Calculated properties

the reaction Ir(EtCp)(cod)* + O* → Ir(EtCp)* + cyclo[CH(O)CH2CH2CHCHCH2CH2CH]* on Ir(211) precovered with 7.7 O per nm² (1.82 nm² cell, cod: 1,5-cyclooctadiene) was studied in harmonic transition-state theory on rev-vdW-DF2 (remark: this method missed its lab check on clean surfaces' barriers; the path may rise further; only an estimate, as no saddle converged; may be too fast, as any rise to the separated fragments isn't counted; further bonds break past the saddle), where its lg(k_f/s⁻¹) at 200 °C, site-normalised, unit coverages equals -17.3, its lg(k_f/s⁻¹) at 300 °C, site-normalised, unit coverages equals -11.7 and its lg(k_f/s⁻¹) at 400 °C, site-normalised, unit coverages equals -7.7.
Within harmonic transition-state theory on RPBE//rev-vdW-DF2, the reaction Rh(EtCp)(chd)* + O* → Rh(chd)* + cyclo[C(CH2CH3)CH(O)CHCHCH]* on Rh(100) (chd: 1,3-cyclohexadiene) (remark: the path may rise further; only an estimate, as no saddle converged) is found to have a lg(k_f/s⁻¹) at 200 °C, site-normalised, unit coverages of 8.1, a lg(k_f/s⁻¹) at 300 °C, site-normalised, unit coverages of 8.9, a lg(k_f/s⁻¹) at 400 °C, site-normalised, unit coverages of 9.5 and a base-10 logarithm of the per-site reverse rate constant in s⁻¹ at 300 °C and unit coverages of 1.0.